DFT results

Calculations on Nb on Hf's site in Hf3ZrS8 (R-3m) with r2SCAN+rVV10 with HSE06 band edges yield a PL FWHM (300 K, hole capture, initial charge 0) of 0.32 eV.
Calculations on an Al-for-Ta substitution (Al$_\text{Ta}$) in B-Ta$_{2}$O$_{5}$ with HSE06 (remark: further charges may be stable) yield an emission FWHM at 300 K for electron capture in charge state -1 of 0.82 eV.